Simulation summary

| formula | space group | case | theory | result |
|---|---|---|---|---|
| MoSeTe | P6_3mc, No. 186 | - | PBE+D3(BJ) | harmonic mean of the directional hole effective masses 1.091 m_0; G_H 41.41 GPa; VRH Young's modulus 98.74 GPa; stiffness matrix element C11 159.2 GPa; stiffness matrix element C12 34.41 GPa |
| ordered SrZr0.5Ti0.5O3 | Pmm2, No. 25 | - | DFT (PBEsol) | formation energy -3.29 eV per atom |
| ordered Ge0.25Si0.75 | P-4m2, No. 115 | (100) in-plane biaxial strain of +3% | DFT-LDA | lowest optical-branch frequency at the BZ center (negative for an imaginary mode) 130.5 1/cm |
| Ti2GaSeS2 | C2 | +2.4% uniaxial strain along [010], other dimensions held | DFT (PBE) | D(E) averaged from about 0.2 eV below to about 0.2 eV above E_F 0.780 states/eV per atom; E_strained − E_unstrained 2.950 meV/atom; tension-positive uniaxial stress 2.015 GPa |